First-principles data

Crystal	Space group	System	Functional	Remark	Ground-state partial charge on hafnium from Bader analysis [e]	Bader charge difference Δq of Hf (defective minus pristine crystal) [e]
monoclinic HfO2	P2_1/c, monoclinic	La at the Hf position adjacent to an O vacancy, charge -1, on the O site with 3 Hf at 2.04 to 2.14 Å, atom: Hf with 6 O at 2.03 to 2.28 Å, 2.2 Å from the defect	r2SCAN meta-GGA	the vacancy's electrons may be shared out unevenly	2.19	-0.46